Simulation summary

| compound | symmetry | case | functional | lattice strain perpendicular to the (001) planes [%] |
|---|---|---|---|---|
| Ag2ZnSiS4 | No. 82 | -3% biaxial strain in the (001) plane | DFT-HSE06 | 4.136 |
| Sr3In2O6 | No. 139 | -0.75% biaxial strain in the (001) plane | DFT-r2SCAN | 0.536 |
| FeSn2 | I4/mcm | -0.8% biaxial strain in the (001) plane | DFT-PBEsol | 0.426 |
| Ba2IrO4 | No. 139 | -1% biaxial strain in the (001) plane | DFT-r2SCAN | 0.633 |
| BaCuTe2 | P4/nmm | +0.5% biaxial strain in the (001) plane | DFT-r2SCAN | -0.317 |
| Sc5IrIn4 | No. 123 | -0.5% biaxial strain in the (001) plane | DFT-r2SCAN | 0.860 |
| LaCoNb2O7Br | P4/mmm | +1.5% biaxial strain in the (001) plane | DFT-r2SCAN | -1.148 |
| Pb6CdS7 | No. 139 | +1% biaxial strain in the (001) plane | DFT-r2SCAN | -0.248 |
| CaScSb2 | No. 139 | +1.2% biaxial strain in the (001) plane | DFT-r2SCAN | -0.596 |
| BaNb5O8 | P4/m | +0.75% biaxial strain in the (001) plane | DFT-r2SCAN | -0.215 |
| Ti2CrN3 | No. 139 | -1.5% biaxial strain in the (001) plane | DFT-PBEsol | 0.697 |
| Nb5Te4 | No. 87 | +1% biaxial strain in the (001) plane | DFT-r2SCAN | -0.947 |